- tetragonal Ti4SnSb (I4mm): r2SCAN atomic volume 19.0 Å^3/atom
- triclinic C13H12Br2N2Zn (P-1): r2SCAN Eg (r2SCAN, no SOC) 1.88 eV
- cubic MnFeIrSi (F-43m): r2SCAN total magnetic moment per atom 0.00 Bohr magnetons per atom
- Sc2Mg2CuAgAu2 (P-4m2): r2SCAN reflectivity for light of wavelength 450 nm 39 %, reflectivity for light of wavelength 550 nm 48 %, reflectivity for light of wavelength 633 nm 59 %, reflectivity for light of wavelength 650 nm 63 %
- orthorhombic La4MnSn8 (Pmm2): r2SCAN minimum manganese–tin bond distance d_min 2.64 angstrom, closest Sn–Sn contact distance 2.92 angstrom, minimum lanthanum–tin bond distance d_min 3.31 angstrom
- triclinic C13H22O5 (P-1): r²SCAN+rVV10 atomic volume 7.7 Å^3/atom
- orthorhombic Mg2Au3Zn2 (Cmmm): r2SCAN Vzz at the Mg nucleus 0.18 ×10²¹ V/m², Mg quadrupolar asymmetry parameter ηQ 0.65, Mg quadrupolar coupling constant CQ (absolute value) 0.863 MHz, highest Mg NQR frequency 0.242 MHz, Vzz at the Zn nucleus 2.81 ×10²¹ V/m², Zn quadrupolar asymmetry parameter ηQ 0.36
- V6Mo5Sn (Immm): r2SCAN volume-normalized absorption cross section of a small nanosphere in water (400–700 nm) 9.6 μm²/μm³, volume-normalized absorption cross section of a small nanosphere in water (700–1350 nm) 3.1 μm²/μm³